[PBEsol] hydroxylated (101) face of α-cristobalite SiO₂ with 4.9 OH nm⁻² present as single silanols, band of the Si-O stretch of OH bonded to Si (mixed with the bend of OH bonded to Si; the lower in wavenumber of 2 such; 2 modes per cell) at the reacting site after the step O-SiH2I* + H2O → O-SiH2(OH)* + HI (earlier: SiH2I2 binds at O-H and loses I as HI), 1.6 nm² per periodic cell (remark: not checked against measurements; the product may have lower forms): infrared intensity per cell for polarization perpendicular to the surface = 70 km/mol
[LAK on r2SCAN geometries] amorphous In-Zn oxide (In:Zn = 1:2), In atom (with a share of the trapped electrons; neighbours O at 2.15, 2.21, 2.28, 2.31 and 2.34 Å; nearest metal Zn at 2.74 Å; 1.95 Å from the defect) at an O vacancy (charge 0; the missing O was bonded to 3 In and 2 Zn; nearest metals Zn at 1.6 Å, In at 1.9 Å, In at 2.4 Å, Zn at 2.4 Å and In at 2.7 Å) (remark: such values missed their lab check, which had only other elements; a learned potential made the glass; includes a lasting rearrangement of the glass): quadrupole coupling constant C_Q of ¹¹⁵In = -163 MHz, quadrupolar asymmetry parameter ηQ = 0.19
[r2SCAN ΔSCF] cubic Y2O3 (space group Ia-3), Ge on Y's site next to N on O's site, charge -2, on the Y site with 6 O at 2.28 Å, atom: N with 1 Ge at 1.86 Å and 3 Y at 2.28 to 2.36 Å, part of the defect (remark: such values missed their lab check): N 1s XPS chemical shift vs. N on the O site (q = -1) = 0.64 eV, initial-state N 1s binding-energy shift with respect to the N_O defect with charge -1 = 0.62 eV, final-state screening term in ΔEB(N 1s) relative to N_O(q = -1) = 0.02 eV
[ωB97M-V//ωB97X-D3(BJ)] gas-phase oxidative addition CuCp + SiH4 → CuH(SiH3)Cp (remark: this method missed its lab check on activation energies; part of the path wasn't followed, so the barrier may be higher): enthalpy of the triplet-path transition state relative to the isolated reactants at 298 K = 200.4 kJ mol⁻¹